Computed values

crystal & symmetry & system & functional & formation energy [eV/atom] & measured \\
\hline
(Ti0.25V0.75)2GaC & P63/mmc, no. 194 & disordered solid solution & r²SCAN & -0.7 & - \\
δ-Ni2Al3 & - & - & r²SCAN & -0.6 & formation enthalpy -282.6 kJ/mol, or -0.5858 eV/atom (δ) \\
potassium ruthenium osmium phosphide (K2RuOsP2) & P-4m2, no. 115 & - & r2SCAN+rVV10 & -0.5 & - \\
MgTeSe (Se content 62.2%) & F-43m, no. 216 & disordered solid solution & r2SCAN+rVV10 & -1.3 & - \\